Simulation summary

TlBeCl3 (C2/m) | r2SCAN+rVV10 | calculated direct band gap with SOC 3.98 eV
BaHf(PO4)2 (C2/m) | r²SCAN | calculated direct band gap with SOC 5.68 eV
HgZnI2 (Cmme) | r2SCAN+rVV10 | calculated direct band gap with SOC 1.97 eV
Bi(CO3)F (P-62m) | r²SCAN | calculated direct band gap with SOC 3.02 eV
HgTl₂F₄ (Cmmm) | r²SCAN | calculated direct band gap with SOC 2.84 eV
K2Na2HgAs2 (R-3m) | r2SCAN+rVV10 | calculated direct band gap with SOC 0.94 eV
LiTlGeF6 (P312) | r²SCAN | calculated direct band gap with SOC 5.32 eV
CaReO3 (Imm2) | r²SCAN | calculated direct band gap with SOC 1.58 eV
Tl₃GeTe₃ (P1̄) | r2SCAN+rVV10 | calculated direct band gap with SOC 0.71 eV
PaCsH₂Cl₈ (P1̄) | r2SCAN+rVV10 | calculated direct band gap with SOC 2.77 eV
TlLi₂Na₃I₆ (C2/m) | r2SCAN+rVV10 | calculated direct band gap with SOC 3.39 eV
TiTl₂S₃ (P2₁/m) | r2SCAN+rVV10 | calculated direct band gap with SOC 0.54 eV
K2SbB3O8 (P21/c) | r²SCAN | calculated direct band gap with SOC 4.67 eV
Ac₅O₁₀Se₂Cl₃ (C2/m) | r²SCAN | calculated direct band gap with SOC 4.06 eV
USrRa₂O₆ (P2₁/c) | r²SCAN | calculated direct band gap with SOC 2.14 eV
CdTlCl₂F (P2₁/m) | r2SCAN+rVV10 | calculated direct band gap with SOC 4.02 eV